Calculated properties

| Formula | System | Functional | Remark | Core-level Si 2p binding-energy shift (relative to the mean line inside the Si without the defect) [eV] |
|---|---|---|---|---|
| Si(001)–SiO2 interface model 3 | Si atom (bonded to 1 H at 1.49 Å and 3 Si at 2.31 to 2.33 Å; bonded to the added H; 2.1 Å into the Si from the interface) at a Si vacancy with added H (charge 0; spin moment 1 μB; 3.0 Å into the Si from the interface) in a stack | PBEsol ΔSCF on HSE06 geometries | atoms' shifts narrowly missed their lab check; one small model of the interface; the mean of any spin-split line; atoms move off their sites; the frozen core made Si's shifts 12% too large in test molecules | -0.20 |